Calculated properties

CaP₃ (space group No. 2) was studied in r2SCAN+SOC (remark: The undoped crystal's own electrons and holes change the coefficient by 10 μV/K or more up to 10¹⁹ per cm³ at 300 K, up to 10²⁰ at 600 K and up to 10²⁰ at 900 K, and the second set's often at heavier doping and lower temperature too. Those values, of which some even have their sign reversed, hang on the gap, and on giving electrons and holes the same relaxation time. r2SCAN usually makes a gap too narrow. HSE06 gives these bands a gap of 0.33 eV), where its relaxation-time-normalized electrical conductivity of the undoped crystal at 300 K equals 0.79 ×10¹⁸ per Ω m s, its relaxation-time-normalized electrical conductivity of the undoped crystal at 600 K equals 2.2 ×10¹⁸ per Ω m s and its relaxation-time-normalized electrical conductivity of the undoped crystal at 900 K equals 4.1 ×10¹⁸ per Ω m s.
Within r2SCAN+SOC, HT-TiPtGe (space group No. 62) (remark: The undoped crystal's own electrons and holes change the coefficient by 10 μV/K or more up to 10²⁰ per cm³ at 300 K, up to 10²¹ at 600 K and up to 10²¹ at 900 K, and the second set's often at heavier doping and lower temperature too. Those values hang on the overlap, and on giving electrons and holes the same relaxation time. HSE06 gives these bands no gap) is found to have an undoped electrical conductivity over relaxation time along the c axis at 300 K of 12 ×10¹⁸ per Ω m s, an undoped electrical conductivity over relaxation time along the c axis at 600 K of 20 ×10¹⁸ per Ω m s and an undoped electrical conductivity over relaxation time along the c axis at 900 K of 26 ×10¹⁸ per Ω m s.
Within r2SCAN+SOC, In₃GeO₆ (space group No. 36) (remark: The undoped crystal's own electrons and holes change the coefficient by 10 μV/K or more up to 10²¹ per cm³ at 300 K, up to 10²¹ at 600 K and up to 10²¹ at 900 K, and the second set's often at heavier doping and lower temperature too. Those values, of which some even have their sign reversed, hang on the overlap, and on giving electrons and holes the same relaxation time. r2SCAN can close a real gap. HSE06 gives these bands no gap) is found to have a ratio of a-axis electrical conductivity to relaxation time at 300 K without doping of 160 ×10¹⁸ per Ω m s, a ratio of a-axis electrical conductivity to relaxation time at 600 K without doping of 160 ×10¹⁸ per Ω m s, a ratio of a-axis electrical conductivity to relaxation time at 900 K without doping of 150 ×10¹⁸ per Ω m s, an intrinsic electrical conductivity in the b direction divided by the relaxation time at 300 K of 170 ×10¹⁸ per Ω m s, an intrinsic electrical conductivity in the b direction divided by the relaxation time at 600 K of 170 ×10¹⁸ per Ω m s and an intrinsic electrical conductivity in the b direction divided by the relaxation time at 900 K of 170 ×10¹⁸ per Ω m s.
Within r2SCAN+SOC, Ge₂S₃ (space group No. 62) (remark: The undoped crystal's own electrons and holes change the coefficient by 10 μV/K or more up to 10¹⁹ per cm³ at 600 K and up to 10¹⁹ at 900 K, and the second set's often at heavier doping and lower temperature too. Those values, of which some even have their sign reversed, hang on the gap, and on giving electrons and holes the same relaxation time. r2SCAN usually makes a gap too narrow. HSE06 gives these bands a gap of 0.99 eV) is found to have a ratio of a-axis electrical conductivity to relaxation time at 300 K without doping of 0.00012 ×10¹⁸ per Ω m s, a ratio of a-axis electrical conductivity to relaxation time at 600 K without doping of 0.059 ×10¹⁸ per Ω m s, a ratio of a-axis electrical conductivity to relaxation time at 900 K without doping of 0.54 ×10¹⁸ per Ω m s, an intrinsic electrical conductivity in the b direction divided by the relaxation time at 300 K of 0.00012 ×10¹⁸ per Ω m s, an intrinsic electrical conductivity in the b direction divided by the relaxation time at 600 K of 0.075 ×10¹⁸ per Ω m s and an intrinsic electrical conductivity in the b direction divided by the relaxation time at 900 K of 0.79 ×10¹⁸ per Ω m s.